compound; symmetry; system; method; result
Cd₄ZnSeTe₄(100) surface; #119; film thickness 9.0 Å; HSE; "mean nearest-neighbour distance 2.693 Å; height difference between the highest and lowest nuclei in the film 7.259 Å; shortest interatomic distance d_min 2.605 Å"
Ti₂Ru₄PtAl₃; #160; -; HSE12; calculated band-gap energy 0.00 eV
LaYIrZn; #216; lutetium atom occupying a lanthanum lattice site (Lu_La), 1 of 8 replaced; DFT-LDA; density of electronic states g(E) within roughly 0.4 eV on either side of the Fermi level 0.597 states/eV per atom
Cs₂AgCuBr₃Cl₃; #42; -; SG4; "reflectivity at 589 nm 13.96 %; refractive index at 589 nm 1.452; optical extinction coefficient at a wavelength of 589 nm 0.859; refractive index at 193 nm 2.161; optical extinction coefficient at a wavelength of 193 nm 0.577"
SrTiSn3; P63/mmc; (11-20) surface, 10.4 Å film; r²SCAN; "mean nearest-neighbour distance 2.924 Å; height difference between the highest and lowest nuclei in the film 9.954 Å; shortest interatomic distance d_min 2.709 Å"
Nb₃Au₂; #139; silver atom occupying a gold lattice site (Ag_Au), 1 of 10 replaced; rev-vdW-DF2; density of electronic states g(E) within roughly 0.4 eV on either side of the Fermi level 0.668 states/eV per atom
Ti₃Co₂Ga₃(101̄0) surface; #189; film thickness 17.1 Å; DFT-LDA; density of electronic states g(E) within roughly 0.2 eV on either side of the Fermi level 0.701 states/eV per atom
Rb2PdI6; I4/m; -; HSE; "calculated maximum bandgap in the neighbourhood of the Fermi energy 0.886 eV; calculated HOMO-LUMO energy gap ΔEHL 0.886 eV"
Hf₃RhCu₂; -; (110) surface slab, ~9 Å slab cut parallel to {110} of the cubic parent structure, with Ag occupying the outermost Cu sites; HSE; density of electronic states g(E) within roughly 0.2 eV on either side of the Fermi level 0.675 states/eV per atom
SrRh2Zn2; Fmmm; In substituting for Zn (5-fold site), 1 in 12; GGA-PBEsol; density of electronic states g(E) within roughly 0.4 eV on either side of the Fermi level 0.602 states/eV per atom
TiNbS₄; #10; -; DFT-LDA; "density of electronic states g(E) within roughly 0.4 eV on either side of the Fermi level 0.442 states/eV per atom; TiS₂–NbS₂ mixing energy (P3̄m1 endmembers as reference) -0.819 meV per atom"
HgCr2Se4; Fd-3m; -; PBEsol+DMFT; "largest persistent d-electron local moment in the paramagnet 3.275 Bohr magnetons; largest equal-time local magnetic moment of any d shell 3.482 Bohr magnetons"
Au₃In₅Sn; -; (010) surface slab, ~14 Å slab cut parallel to {110} of the cubic parent structure, with Al occupying the outermost In sites; HSE; calculated band-gap energy 0.00 eV
WMo₄S₅Se₅; #8; -; r2SCAN+D3(BJ); enthalpy of formation -0.88 eV per atom
MoPt₂Si₃; #26; neutral antisite platinum on the silicon sublattice (Pt_Si) (next to 2 Mo, 4 Pt and 2 Si), periodic cell with 24 atoms; GGA-PBEsol; density of electronic states g(E) within roughly 0.4 eV on either side of the Fermi level 0.366 states/eV per atom
La4Sn3; I-43d; -; GGA-PBEsol; enthalpy of formation -0.79 eV per atom